Calculated properties

1. GeBiTe2Se (C2), -1% (001) biaxial strain: r2SCAN+D3(BJ) lowest optical phonon frequency at Γ (imaginary shown as negative) 25.55 cm^-1